Calculated properties

## Mo(110) with half a monolayer of O adsorbed at three-fold hollows in a (2×1) pattern, surface Mo atom (bonded to O, H and 10 Mo; 1.2 Å below the adsorbate-free surface's top heavy atom; one of 2 alike) beside reacted SiH2(NEt2)2 (split into C8H21N2Si (on O) and H (on Mo)), adsorbed at an areal density of 0.55/nm²
r2SCAN on r2SCAN+rVV10 geometries results
remark: other products may be lower
net Bader charge of the molybdenum atom in the ground state: 0.47 e
Bader charge on Mo in the core-hole state, including the charge of the hole: 0.02 e